[r2SCAN] EuTi2Sb2O (P4/mmm, no. 123) (remark: the crystal is unstable): energy liberated by reaction with solid Al = 1.09 eV per Al atom
[r2SCAN] CaAgTl (P-6m2, no. 187): energy liberated by reaction with solid Al = 0.37 eV per Al atom, first-stage gravimetric Al uptake capacity = 3.1 %
[r2SCAN] YCoC (P42/mmc): energy liberated by reaction with solid Al = 0.90 eV per Al atom, first-stage gravimetric Al uptake capacity = 18.8 %
[r2SCAN] scheelite zirconium germanate: energy liberated by reaction with solid Al = 4.09 eV per Al atom, first-stage gravimetric Al uptake capacity = 15.8 %
[r2SCAN] Sc3MgIn4 (I4/mmm) (remark: the crystal is unstable): energy liberated by reaction with solid Al = 0.48 eV per Al atom
[r2SCAN] La4PS3 (I4/mmm, no. 139): energy liberated by reaction with solid Al = 0.00 eV per Al atom, first-stage gravimetric Al uptake capacity = 0.0 %
[r2SCAN] CaLa2Bi2 (P4/mbm, no. 127) (remark: the crystal is unstable): energy liberated by reaction with solid Al = 0.87 eV per Al atom
[r2SCAN] TbCr2Si2C (P4/mmm): energy liberated by reaction with solid Al = 0.28 eV per Al atom, first-stage gravimetric Al uptake capacity = 20.4 %
[r2SCAN] Ag3Al (Pm-3m) (remark: the crystal is unstable): energy liberated by reaction with solid Al = 0.08 eV per Al atom
[r2SCAN] ZrNi2Al5 (I4/mmm): energy liberated by reaction with solid Al = 0.31 eV per Al atom, first-stage gravimetric Al uptake capacity = 7.9 %
[r2SCAN] baddeleyite (zirconia): energy liberated by reaction with solid Al = 0.49 eV per Al atom, first-stage gravimetric Al uptake capacity = 73.0 %
[r2SCAN] Y4Ga2O (I4/mmm, no. 139) (remark: the crystal is unstable): energy liberated by reaction with solid Al = 2.33 eV per Al atom
[r2SCAN] EuRuSi2 (P21/m, no. 11): energy liberated by reaction with solid Al = 0.49 eV per Al atom, first-stage gravimetric Al uptake capacity = 17.5 %
[r2SCAN] L12 scandium trialuminide: energy liberated by reaction with solid Al = 0.00 eV per Al atom, first-stage gravimetric Al uptake capacity = 0.0 %
[r2SCAN] Ta3Al2C (P4132): energy liberated by reaction with solid Al = 0.39 eV per Al atom, first-stage gravimetric Al uptake capacity = 4.4 %
[r2SCAN] CaAuIn (Pnma, no. 62): energy liberated by reaction with solid Al = 0.34 eV per Al atom
[r2SCAN] CaAuGa (Pnma): energy liberated by reaction with solid Al = 0.39 eV per Al atom, first-stage gravimetric Al uptake capacity = 17.6 %